## SiF$_{4}$ adsorbed at the a-Al$_{2}$O$_{3}$ surface with an F density of 7.2 per nm², coverage 0.90 × 10¹⁴ cm⁻², molecular state
HSE06-D3//r2SCAN+rVV10 results
remark: not checked against measurements; one small patch, and a learned potential made the glass; the surface is metastable, as it has a lower form; at best metastable, as a reacted form is lower in r2SCAN+rVV10; a bond of the surface opens
E$_{ad}$ (negative values indicate attraction to the surface): -0.98 eV

## gaseous CoHF⁻, triplet, anion of: fluorohydridocobalt
ωB97X-D3(BJ) results
Co-H internuclear distance: 1.588 Å
Co-F internuclear distance: 1.854 Å
F–Co–H interatomic angle: 180 °

## tetragonal BaTiO3 (P4mm), Ni on Ba's site, in the growth that favours it most, with chemical potentials relative to the elements of -1.31 eV for Ni and -5.78 eV for Ba
r2SCAN with HSE06 band edges results
remark: the perfect host is probably unstable at 0 K; not checked against measurements
E$_{form}$ at the VBM (q = +1): 0.06 eV
E$_{form}$ at the VBM (q = 0): 1.62 eV
E$_{form}$ at the VBM (q = -1): 4.55 eV
defect formation energy with E$_{F}$ halfway between the VBM and CBM: 1.62 eV

## SiFI2 adsorbed on Si-terminated C49-TiSi2(021) (axes a < c < b)
r2SCAN+rVV10//rev-vdW-DF2 results
remark: the same calculation in rev-vdW-DF2 missed its lab check; some starts fell apart, so it may be short-lived
ΔE$_{form}$ (ref. HF(g), SiH$_{4}$(g), HI(g), H$_{2}$(g)): -3.69 eV

## Si(110), with one H on each top Si atom, after adsorbing 2.4 HCl per nm², 1.25 nm² cell
r2SCAN+rVV10 results
remark: a rebuilt layer, which a real surface needn't reach
mean Bader charge of added H bonded to 1 Si: -0.67 e
average H–Si bond length of added H bonded to 1 Si: 1.487 Å

## single Al atom on suspended 1H-MoS$_{2}$ monolayer with a 21.8° 5-7 tilt grain boundary having Mo-Mo bonds
RPBE on r2SCAN+rVV10 geometries results
remark: not checked against measurements; the top is a crossing of two electronic states; a trap on the path costs more to leave; assumes that the spin changes freely; leaving the opening costs more; this method shows no barrier at that structure
energy barrier for passing through the monolayer from the landing site: -0.05 eV

## aqueous cleavage of the Ga-O bond of Ga(OH)2(H2O)-OSn(OH)3 (a cluster model of an oxide of In, Ga, Zn or Sn, such as IGZO or ITO) by HF with H3O⁺, microsolvated by 3 additional H2O, c(preassociated etchant) = 1 mol/L, entering ligand first adds to the metal center
ωB97M-V/C-PCM//B3LYP-D4 results
remark: this method missed its lab check; includes the metal's uptake of water; the metal may hold too few waters; forms with a further bridge, which can be much lower, were left out
ΔG$_{RC}$ relative to isolated reactants (T = 25 °C): -45.0 kJ mol⁻¹
free energy of TS1 (Ga–F formation with H transfer) relative to the isolated reactants at 25 °C: -31.2 kJ mol⁻¹
relative Gibbs energy ΔG of the intermediate (bond uncleaved, incoming non-water group bound to the metal, 25 °C, separated reactants as zero): -86.1 kJ mol⁻¹
G(TS2) − G(separated reactants) for the Ga–O bond-breaking step at 25 °C: -60.1 kJ mol⁻¹
ΔG of the product complex vs. separated reactants (25 °C): -72.1 kJ mol⁻¹

## amorphous In-Ga-Zn oxide (In:Ga:Zn = 3:2:1), O atom (neighbours Ga at 1.83 Å (which has 3 O), Ga at 2.10 Å (6 O), In at 2.17 Å (4 O), In at 2.36 Å (6 O); 3.2 Å from the defect) at an O vacancy (charge +1; the missing O was bonded to 1 In, 2 Ga and 1 Zn; nearest metals In at 2.0 Å, Ga at 2.0 Å, Zn at 2.5 Å, Ga at 2.5 Å and Ga at 3.5 Å)
HSE06 on r2SCAN geometries results
remark: not checked against measurements; a learned potential made the glass; this form is never the stable one in HSE06
¹⁷O isotropic hyperfine coupling constant: -29.9 MHz
principal value of A(¹⁷O) with the smallest magnitude: -17.4 MHz
¹⁷O hyperfine principal value (intermediate in magnitude): -17.7 MHz
principal value of A(¹⁷O) with the largest magnitude: -54.6 MHz

## gas-phase reaction SiI(CH3)3 → SiI(CH3)2 + CH3
a collision-limit estimate on r2SCAN-D4//PBE0-D3(BJ) with Lindemann falloff results
remark: not checked against measurements
upper bound on the rate constant as log10(k/s⁻¹), 300 °C, 100 Pa N$_{2}$: -12.7

## amorphous-phase Ga$_{2}$O$_{3}$, O atom (neighbours Ga at 1.84 Å (which has 4 O), Ga at 1.95 Å (4 O), Ga at 2.06 Å (5 O); 3.09 Å from the defect) at an O vacancy holding one H (charge 0; as H on metal; the missing O was bonded to 3 Ga; nearest metals Ga at 1.6 Å, Ga at 2.0 Å, Ga at 2.1 Å, Ga at 3.3 Å and Ga at 3.4 Å)
HSE06 on r2SCAN geometries results
remark: a learned potential made the glass; this form is never the stable one in HSE06
spin-up minus spin-down s-electron count in the atomic PAW sphere: 0.006 electrons
p-orbital spin population in the atom's PAW sphere: 0.037 electrons

## InPtCa (No. 62), at the r2SCAN equilibrium geometry, lattice constants ordered b < a < c
HSE06 results
areal ballistic conductance for transport normal to the (001) plane: 0.360 ×10¹⁵ S/m²
areal ballistic conductance for transport normal to the (100) plane: 0.402 ×10¹⁵ S/m²
areal ballistic conductance for transport normal to the (010) plane: 0.542 ×10¹⁵ S/m²
areal ballistic conductance for transport normal to the (110) plane: 0.535 ×10¹⁵ S/m²
areal ballistic conductance for transport normal to the (101) plane: 0.393 ×10¹⁵ S/m²
areal ballistic conductance for transport normal to the (011) plane: 0.517 ×10¹⁵ S/m²

## aqueous [Fe(C6H4O2)(H2O)4], octahedral, quintet, ligand bound by 2 phenolic O; ligand, in any protonation state: catecholate
ωB97M-V/SMD//B3LYP-D4 with no outer waters results
IAO net charge q(Fe): 1.39 e
intrinsic atomic orbital charge on the catecholate ligand: -1.69 e
average H2O ligand charge (IAO): 0.07 e
net atomic charge of the most positive H from IAO population analysis: 0.430 e
spin population on Fe: 3.76

## HfZrO4 (Pc), Pd migration by the interstitial mechanism, an ordered alloy, path: the lowest for long-range travel along one line, charge 0
HSE06 results
remark: a rival form or path lies close; not checked against measurements
lowest eigenvalue of the saddle-point elastic dipole tensor relative to the orientation-averaged ground state (positive for lattice expansion): -10.2 eV
intermediate principal value of the saddle-point elastic dipole tensor relative to the orientation-averaged ground state (positive = expansive): 6.6 eV
largest eigenvalue of ΔP$_{ij}$ = P$_{ij}$(saddle) − ⟨P$_{ij}$(ground state)⟩ averaged over orientations (positive for lattice expansion): 18.9 eV

## clean (0001) surface of ruthenium, reaction HfCp(NMe2)3 → Hf(C5H5)(NMe2)2* + NMe2* (HfCp(NMe2)3 = (cyclopentadienyl)tris(dimethylamido)hafnium) at a full inhibitor layer of 1,2,4-triazole (bound by triazole → C2H3N3*; 3.8 per nm²), less one molecule per cell,, 10 Pa gas pressure, 1.57 nm² cell
transition-state theory on rev-vdW-DF2//r2SCAN+rVV10 results
remark: not checked against measurements; an unconfirmed saddle; the product can fall back, so it assumes a further step that takes 1 s; with estimated vibrations
common logarithm of the net per-site reaction rate in s⁻¹ at 150 °C, competition from other reactions ignored: -10.8
common logarithm of the net per-site reaction rate in s⁻¹ at 250 °C, competition from other reactions ignored: -12.7
common logarithm of the net per-site reaction rate in s⁻¹ at 350 °C, competition from other reactions ignored: -13.9

## the gas-phase dissociative ionization e⁻ + AlH2(OH2) → AlH2 + H2O⁺ + 2 e⁻
r2SCAN-D4//ωB97X-D3(BJ) results
remark: not checked against measurements
reaction threshold energy from thermochemistry at 0 K: 13.02 eV

## pre-reaction complex of the gas-phase protolysis TiI4 + H2O2 → Ti(OOH)I3 + HI, calculated as a singlet
ωB97X-D3(BJ) results
S$_{rel}$ (298 K, 1 bar, separated reactants as zero): -142.4 J/(mol K)
Σq_Hirshfeld (atoms of reactant 1): -0.12 e

## stack of α-In2Se3-type In2S3 (fourfold side down), α-In2Se3-type In2S3 (fourfold side down) and α-In2Se3-type In2S3 (fourfold side up) (bottom to top) in AbBcA BaAcB AcBbA stacking, stacking sequence read from the bottom up, capital letters denote anions
r2SCAN+rVV10 results
remark: not checked against measurements; rough, as the gap is nearly or fully closed
perpendicular separation of neighbouring atomic planes across the gap between layers 1 and 2 from the bottom: 3.009 Å
perpendicular separation of neighbouring atomic planes across the gap between layers 2 and 3 from the bottom: 2.954 Å

## clean (111) surface of copper, reaction HfCp(NMe2)3 → C11H22HfN3* + H* (by C-H scission; HfCp(NMe2)3 = (cyclopentadienyl)tris(dimethylamido)hafnium) at a full inhibitor layer of benzenethiol (bound by PhSH → C6H5S* + ½ H2; 5.4 per nm²), less one molecule per cell,, 10 Pa gas pressure, 1.48 nm² cell
transition-state theory on rev-vdW-DF2//r2SCAN+rVV10 results
remark: not checked against measurements; a higher saddle may lie on the way; a surface atom is drawn up, over an unknown barrier; an unconfirmed saddle; with estimated vibrations
Arrhenius activation energy E$_{a}$ with the adsorbed state as initial state, T = 250 °C: 2.79 eV
log10 k$_{fwd}$ (k$_{fwd}$ in s⁻¹, adsorbed reactant) at 250 °C: -14.2
log10 of the reactive sticking probability at 250 °C: -28.8

## gas-phase reaction SnH2(NHMe2) → SnH2 + HNMe2
ωB97M(2)//PBE0-D3(BJ) results
remark: not checked against measurements
bond dissociation enthalpy (BDE) at 298 K: 107.4 kJ mol⁻¹

## Al(C$_{2}$H$_{5}$)$_{3}$ adsorbed on the (110) facet of Al$_{3}$Ta with Al as the terminating layer
RPBE//rev-vdW-DF2 results
remark: the same calculation in rev-vdW-DF2 missed its lab check; some starts fell apart, so it may be short-lived
adsorption energy, with more negative values meaning stronger binding: -0.05 eV
formation energy (reference species: Al(s), CH$_{4}$(g), H$_{2}$(g)): 4.91 eV

## zinc-blende ZnS (No. 216), S monovacancy (V$_{S}$), lowest formation energy configuration for each q
HSE06 results
remark: not checked against measurements
defect relaxation volume in charge state +2 at E$_{F}$ = E$_{VBM}$: 21.7 Å^3
charge-state +2 relaxation volume, Fermi level pinned to the conduction band edge: 42.0 Å^3
linear strain dependence of the formation energy under in-plane biaxial tension on (001), defect charge +2, Fermi level pinned at the valence band edge: -84 meV/%
∂E$_{form}$/∂ε for [110] uniaxial loading with free lateral relaxation, tensile strain positive, charge +2, Fermi energy at the VBM: -43 meV/%

## methyl-terminated OSG (SiCOH) with Me/Si ≈ 0.33 (Si$_{30}$C$_{10}$O$_{55}$H$_{30}$ cell), reaction Si-O + NH3 → Si-NH2 + H-O of one molecule with one Si-O bond, at one 1.63 Å bond picked for a low product, with the attacked Si bonded to 3 O and 1 C, and the leaving O to 2 Si at an angle of 151° to the bond, in the product
r2SCAN+rVV10 results
remark: the glass is a bond-switching model
q$_{Bader}$(attacked Si): 3.11 e
QTAIM charge of the leaving O atom: -1.50 e
q$_{Bader}$(N of the molecule): -1.63 e
Bader charge of the transferred hydrogen: 0.65 e

## gaseous GaCl3(OH2)⁻, doublet, in loosely held pieces, anion of: aquatrichlorogallium
ωB97X-D3(BJ) results
minimum interatomic separation between Ga and Cl: 2.239 Å
Ga-O internuclear distance: 4.081 Å

## dissociation of adsorbed NH into adsorbed H and N on Rh(111) with 4.0 preadsorbed C atoms per nm², lateral cell area: 1.01 nm²
rev-vdW-DF2 results
remark: this method missed its lab check on clean surfaces' barriers; the layer rearranges into a higher form than its reference, and a lower one may exist
reaction barrier measured from the adsorbed reactant: 1.20 eV